DFT results

| Compound | Symmetry | Case | Method | Remark | net magnetization [μB per atom] |
|---|---|---|---|---|---|
| Ti6MoCo5(001) slab | No. 71 | d_slab = 18.8 Å | r2SCAN meta-GGA | doubtful | 0.18 |
| half-Heusler ErAuSn(110) slab | No. 216 | d_slab = 4.7 Å | v2-sregTM | - | 0.91 |
| TaPd6Cu5 | - | (010) film, about 12 Å thick ({110} on the underlying tetragonal axes), with Ni for the outermost Cu | r2SCAN meta-GGA | - | 0.11 |
| TaCrGe | - | slab cut parallel to the (10-10) plane, ~12 Å thick, indexed on the ordered crystal's axes | HISS | - | 0.56 |
| MnSbTe | No. 156 | 2D form, layer number N = 1 | rVV10 | - | 0.90 |
| TmFe2Si2 | No. 139 | - | DFT (PBEsol) | - | 0.50 |
| CoCuAl | No. 11 | - | DFT-LDA | - | 0.42 |
| EuFCl(100) slab | No. 129 | d_slab = 4.0 Å | DFT (PBEsol) | - | 2.33 |
| NiO2F | C2221 | (110) surface, 4.0 Å film | r2SCAN meta-GGA | - | 0.25 |
| LiDySe2(11-20) slab | No. 166 | d_slab = 4.0 Å | DFT (PBEsol) | - | 1.25 |
| V2CrCo | No. 123 | - | DFT (PBEsol) | - | 0.20 |
| Ti5TaCo6 | No. 65 | - | r2SCAN+rVV10 | - | 0.53 |
| Mn6CN2(11-20) slab | No. 162 | d_slab = 7.1 Å | r2SCAN meta-GGA | - | 2.10 |
| CoCu2(111) slab | No. 225 | d_slab = 6.3 Å | DFT (PBEsol) | - | 0.60 |
| CoCu2Al(010) slab | No. 12 | d_slab = 8.1 Å | HSE06 hybrid DFT | - | 0.44 |
| RhCo2Pt | - | slab cut parallel to the (100) plane, roughly 7 Å in thickness, outermost Co sites occupied by Ni | HISS | - | 1.16 |
| Li3CeBi2 | No. 164 | - | HSEsol | - | 0.17 |
| Cu2NiO3(010) slab | No. 59 | d_slab = 4.7 Å | HSE06 hybrid DFT | not the ground state; doubtful | 0.55 |
| Sc3Mn2IrSn2Ge | No. 6 | - | DFT (PBEsol) | - | 0.64 |
| EuTiO3Cl | No. 12 | - | DFT (PBEsol) | - | 1.00 |
| Fe4Co4Pt | No. 44 | - | DFT (PBEsol) | - | 1.88 |
| Mn3Ge2 | R-3m | - | DFT (PBEsol) | - | 0.61 |
| MoCo2(001) slab | No. 63 | d_slab = 8.2 Å | HSE06 hybrid DFT | - | 0.96 |
| GdP5 | P21/m | (001) surface, 10.4 Å film | HSE06 hybrid DFT | doubtful: the k-mesh, or the interpolation on it, may be too coarse | 1.18 |